## bare W(110) surface relative to amorphous SiO2 with 4.1 OH nm⁻², initial uptake of bis(cyclopentadienyl)ruthenium with no inhibitor, precursor pressure at the surface 10 Pa
transition-state theory on optB88-vdW//r2SCAN+rVV10 (no better than guessing on published processes) results
remark: r2SCAN+rVV10 missed its lab check on sticking probabilities; first steps on ideal surfaces, not a film's selectivity; one patch of a glass that a learned potential made; the slab has a lower form; this approach missed its lab check on selectivity; uptake on W(110) may be too high
log10 of the uptake rate on W(110) over that on SiO2 (150 °C): 14.4
log10 of the uptake rate on W(110) over that on SiO2 (250 °C): 11.6
log10 of the uptake rate on W(110) over that on SiO2 (350 °C): 9.7